DFT (r2SCAN) run on hexagonal InMo₃Te₃ (P6₃/m, hexagonal) finished: bulk modulus = 37 GPa